When the reaction HCl(g) → HCl(surface, split or whole) on rearranged form of α-cristobalite SiO2(101) with NH2, after adsorbing 4.9 HCl per nm² (1.63 nm² cell) is calculated with r2SCAN+rVV10 (remark: not checked against measurements; the surface is metastable, as it has a lower form), the ΔE_r averaged over coverage from 0 to this value is -1.04 eV and the avg. reaction energy, initial coverage 3.7 nm⁻², final coverage as stated is -1.11 eV.
When an In atom (with a share of the trapped electrons; neighbours O at 2.11, 2.17, 2.21 and 2.54 Å; nearest metal Zn at 2.73 Å; 1.75 Å from the defect) at an O vacancy with one H 3.2 Å away (charge -1; as H on metal; the missing O was bonded to 3 In and 1 Ga; the metals nearest to the vacant site are Zn at 1.4 Å, In at 1.8 Å, In at 2.3 Å, Ga at 3.0 Å and Ga at 3.5 Å) in low-density a-InGaZnO4 model with ρ = 5.53 g·cm⁻³ is calculated with LAK on r2SCAN geometries (remark: such values missed their lab check, which had only other elements; a learned potential made the glass; metals trap two of the electrons, and in HSE06 such forms are almost never as stable as charge +1; includes a lasting rearrangement of the glass), the ¹¹⁵In C_Q is -292 MHz and the EFG asymmetry parameter η is 0.32.
When Pd at the coincidence interface of Mo(110) with Ti-terminated TiN(111) (one solute atom per 0.98 nm², matched at 14:13 surface cells, rotated by 0.8°, TiN strained by 0.2% and -2.7%) is calculated with RPBE (remark: the same calculation in r2SCAN missed its lab check; an idealized interface, with no sites tried inside the TiN), the Δ(2γ_int) per solute atom in the Rice-Wang model, solute on the Mo fracture surface (negative = embrittling) is -0.55 eV.
We ran HSE06 on the (Mg_Ga + Zn_Ga) complex in wurtzite GaN (charge 0, spin 1, about Cs symmetry, nucleus: Ga with 4 N at 1.91 to 1.96 Å, 3.88 Å from the atom with the most spin, mean of 2 alike) (remark: probably depends on the cell's size; the isotropic part lacks core polarization) and found that its ⁶⁹Ga principal hyperfine coupling constant (smallest in magnitude) is -19.7 MHz, its intermediate-magnitude principal value of the ⁶⁹Ga hyperfine tensor is -22.7 MHz and its largest-magnitude principal value of the ⁶⁹Ga hyperfine tensor is -23.1 MHz.